We ran r2SCAN on tetragonal Ca-Zn-Al compound Ca4ZnAl [P4/mmm] and found that its d(log moment)/d(log volume) is -7.67 and its bulk modulus of elasticity is 26.0 GPa.
When hexagonal Hf-Zn compound HfZn3 [P63/mmc] is calculated with r2SCAN, the 450 nm reflectance is 51 %, the 550 nm reflectance is 54 %, the 633 nm reflectance is 57 % and the 650 nm reflectance is 57 %.
When Ca3Rh4Sb4 [Immm] is calculated with r2SCAN, the unscreened Drude plasma frequency ħω_p is 3.15 eV, the minimum unscreened plasma energy over polarizations is 2.73 eV, the lowest plasmon frequency is 15.57 eV, the solar absorptance αs (opaque) is 50 %, the VLT (10 nm film) is 31 % and the spectral extent of optical hyperbolicity is 0.00 eV.
When Hf3Zr3MnSn2 [P-62m] is calculated with r2SCAN, the cell volume per atom is 21.4 Å^3/atom.
When monoclinic hafnium zinc antimonide Hf2ZnSb [P21/m] is calculated with r2SCAN, the ρλ along the worst axis is 32.6 ×10⁻¹⁶ Ω m².
We ran r2SCAN+U on monoclinic Ni3TeO8 [P2] and found that its electronic density of states N(EF) with SO coupling is 0.03 per eV per atom.
We ran r2SCAN+rVV10 on Cl [Cmce] and found that its energy separation between the two highest valence bands is 0.00 eV.
We ran r2SCAN on orthorhombic La-Rh-Pt compound La2RhPt9 [Cmmm] and found that its real part of the dielectric function at 633 nm is -7.4 and its optical dielectric constant (imaginary part, 633 nm) is 26.
We ran r2SCAN on orthorhombic copper gallium selenide Cu2GaSe3 [Imm2] and found that its unscreened Drude plasma frequency ħω_p is 2.98 eV, its minimum unscreened plasma energy over polarizations is 2.62 eV, its lowest plasmon frequency is 1.61 eV, its width of the transparency window above the plasmon is 0.00 eV, its solar absorptance αs (opaque) is 65 % and its VLT (10 nm film) is 81 %.
We ran r2SCAN on rhombohedral Sr-Ca-Pd-Pt compound SrCa2PdPt8 [R-3m] and found that its average net Bader charge per Sr atom is 1.45 e, its average net Bader charge per Ca atom is 1.43 e, its average net Bader charge per Pd atom is -0.34 e and its average net Bader charge per Pt atom is -0.50 e.
We ran r2SCAN+rVV10 on monoclinic tantalum selenide TaSe2 [C2/m] and found that its spectral extent of optical hyperbolicity is 0.00 eV and its mean imaginary part of the interband dielectric function from 800 to 2500 nm is 16.
When Nb3Ni5Sb5 [C2] is calculated with r2SCAN, the conduction-band density-of-states effective mass is 2.5 m0, the conduction band effective density of states Nc at room temperature is 9.8e+19 cm⁻³, the energy separation between the two lowest conduction bands is 0.06 eV, the effective mass of holes is 1.3 m0, the valence-band density-of-states effective mass is 2.4 m0 and the effective density of states in the valence band at room temperature is 9.3e+19 cm⁻³.
We ran r2SCAN shifted to the HSE06 gap on K2Ni2HfSe4 [P-1] and found that its long-wavelength refractive index is 3.17, its clamped-ion dielectric permittivity ε(∞) is 10.0, its refractive index at 589 nm is 3.06, its birefringence in the long-wavelength limit is 1.190, its birefringence at 589 nm is 1.543 and its direct absorption edge (α = 1 μm⁻¹) is 1.01 eV.
We ran r2SCAN with spin–orbit coupling on triclinic Y2As4O9 [P-1] and found that its valence-band spin splitting Δv is 0.00 meV, its valence-band spin-splitting coefficient α is 0.00 eV Å, its magnitude of the conduction-band spin splitting is 0.00 meV and its linear spin-splitting coefficient of the conduction band is 0.00 eV Å.
We ran r2SCAN on tetragonal Ti-Pd-Ag compound TiPd6Ag [P4/mmm] and found that its zz component of the Ti electric-field-gradient tensor in its principal axis system is -1.36 ×10²¹ V/m², its asymmetry parameter of the electric field gradient at Ti is 0.00, its absolute value of the nuclear quadrupole coupling constant of titanium is 8.15 MHz, its highest NQR transition frequency for Ti is 1.75 MHz, its zz component of the Ag electric-field-gradient tensor in its principal axis system is 1.77 ×10²¹ V/m² and its asymmetry parameter of the electric field gradient at Ag is 0.00.
When monoclinic RbAu(SO4)2 [C2/m] is calculated with r2SCAN with spin–orbit coupling, the valence-band spin splitting Δv is 0.00 meV, the valence-band spin-splitting coefficient α is 0.00 eV Å, the magnitude of the conduction-band spin splitting is 0.00 meV and the linear spin-splitting coefficient of the conduction band is 0.00 eV Å.
When tetragonal calcium cobalt nickel phosphide CaCoNiP2 [I-4m2] is calculated with r2SCAN, the formation energy is -0.89 eV per atom.
When tetragonal Ag2MgSbS4 [I-4] is calculated with r2SCAN+rVV10, the average net Bader charge per Ag atom is 0.43 e, the average net Bader charge per Mg atom is 1.67 e, the average net Bader charge per Sb atom is 1.36 e and the average net Bader charge per S atom is -0.97 e.
We ran r2SCAN+rVV10 on triclinic C20H24Cd2Cl4N2O4 [P-1] and found that its second-order elastic constant C45 is 1.3 GPa, its second-order elastic constant C46 is -0.2 GPa and its second-order elastic constant C56 is -0.5 GPa.
We ran r2SCAN on pentlandite Co9S8 and found that its 400–700 nm absorption cross section per volume of a sphere in water in the small-particle limit is 13 μm²/μm³ and its 700–1350 nm absorption cross section per volume of a sphere in water in the small-particle limit is 4.3 μm²/μm³.
We ran r2SCAN+rVV10 shifted to the HSE06 gap on triclinic C13H11ClN2O7 [P-1] and found that its long-wavelength refractive index is 1.75, its clamped-ion dielectric permittivity ε(∞) is 3.05, its refractive index at 589 nm is 1.80, its birefringence in the long-wavelength limit is 0.258, its birefringence at 589 nm is 0.303 and its constringence is 19.
When orthorhombic Y-Pt-Ga compound Y2Pt3Ga5 [Cmc21] is calculated with r2SCAN, the partial DOS of Y 4d states at EF per eV and Y atom is 0.58, the partial DOS of Pt 5d states at EF per eV and Pt atom is 0.21, the partial DOS of Ga 4s states at EF per eV and Ga atom is 0.050 and the partial DOS of Ga 4p states at EF per eV and Ga atom is 0.34.
When Zr3Nb2Ga3 [P63/mcm] is calculated with r2SCAN, the 4d orbital population per Zr atom (occupied states) is 3.0, the barycentre of the filled part of the Zr 4d band referenced to the Fermi energy is -1.36 eV, the 4d orbital population per Nb atom (occupied states) is 4.2, the barycentre of the filled part of the Nb 4d band referenced to the Fermi energy is -1.67 eV, the 4s orbital population per Ga atom (occupied states) is 1.1 and the barycentre of the filled part of the Ga 4s band referenced to the Fermi energy is -6.45 eV.
When triclinic cadmium chromium oxide Cd2Cr2O7 [P-1] is calculated with r2SCAN+U, the net spin moment is 0.18 μ_B/atom.
We ran r2SCAN with spin–orbit coupling on tetragonal Ta-Cr-Fe compound Ta5Cr4Fe [P4/mmm] and found that its orbital moment per Fe atom (M ∥ c) is 0.036 Bohr magnetons and its mL(Fe) with spins along the a direction is 0.024 Bohr magnetons.
We ran r2SCAN+rVV10 shifted to the HSE06 gap on orthorhombic Cd(SH)I [Pmn21] and found that its long-wavelength refractive index is 2.27, its clamped-ion dielectric permittivity ε(∞) is 5.17, its refractive index at 589 nm is 2.41, its birefringence in the long-wavelength limit is 0.058, its birefringence at 589 nm is 0.085 and its direct absorption edge (α = 1 μm⁻¹) is 2.66 eV.
When monoclinic ZnIn2SeS3 [P2/m] is calculated with r2SCAN+rVV10, the zz component of the Zn electric-field-gradient tensor in its principal axis system is -1.04 ×10²¹ V/m², the asymmetry parameter of the electric field gradient at Zn is 0.56, the absolute value of the nuclear quadrupole coupling constant of zinc is 3.07 MHz, the highest NQR transition frequency for Zn is 0.872 MHz, the zz component of the Se electric-field-gradient tensor in its principal axis system is 16.5 ×10²¹ V/m² and the asymmetry parameter of the electric field gradient at Se is 0.68.
When orthorhombic V-Mn-Ga compound V12MnGa3 [Pmmm] is calculated with r2SCAN, the 3d orbital population per V atom (occupied states) is 4.0, the barycentre of the filled part of the V 3d band referenced to the Fermi energy is -1.56 eV, the 3d orbital population per Mn atom (occupied states) is 5.8, the barycentre of the filled part of the Mn 3d band referenced to the Fermi energy is -2.39 eV, the 4s orbital population per Ga atom (occupied states) is 1.2 and the barycentre of the filled part of the Ga 4s band referenced to the Fermi energy is -7.34 eV.
When triclinic RhSi3P3 [P1] is calculated with r2SCAN shifted to the HSE06 gap, the refractive index at 589 nm in a direction 32° from the b axis is 4.80, the real part of the refractive index at 589 nm with the electric field 58° off the a axis is 5.19 and the refractive index at 589 nm at 23° to the c axis is 6.13.
We ran r2SCAN+rVV10 on Sr2LaSnSe5 [Cmc21] and found that its formation energy is -1.76 eV per atom.
When orthorhombic Ti-Ga-Al compound Ti2GaAl3 [Cmmm] is calculated with r2SCAN, the ρλ along the worst axis is 25.3 ×10⁻¹⁶ Ω m².
When orthorhombic scandium zirconium phosphide ScZr2P [Cmcm] is calculated with r2SCAN, the minimum Zr–P interatomic distance is 2.68 Å and the minimum Sc–P interatomic distance is 2.77 Å.